Calculated properties

crystal  symmetry  theory  result  lab value
orthorhombic GeBrF  #19  r²SCAN+rVV10  mass per unit volume 3.94 g/cm^3; E_coh 3.49 eV/atom  -
rock-salt LaTe  -  r²SCAN+rVV10  mass per unit volume 6.56 g/cm^3; energy above the lowest-energy combination of other phases -109 meV/atom; E_coh 5.21 eV/atom; density of states at the Fermi level 0.69 per eV per atom  density = 6.68 g/cm³ (cubic, theoretical density)
tetragonal AlFe5Si4  #123  GGA-PBEsol  mass per unit volume 6.69 g/cm^3; energy above the lowest-energy combination of other phases 14 meV/atom; density of states at the Fermi level 0.30 per eV per atom  -
orthorhombic GaNi2Lu2Ge3  #38  GGA-PBEsol  mass per unit volume 9.41 g/cm^3; energy above the lowest-energy combination of other phases 27 meV/atom; density of states at the Fermi level 0.34 per eV per atom  -